DFT results

crystal; space group; functional; absorption cross section per unit volume of a small sphere in water from 400 to 700 nm [μm²/μm³]; absorption cross section per unit volume of a small sphere in water from 700 to 1350 nm [μm²/μm³]
Ni1 S6 V2; C2/m, No. 12; r2SCAN+rVV10; 10; 4.1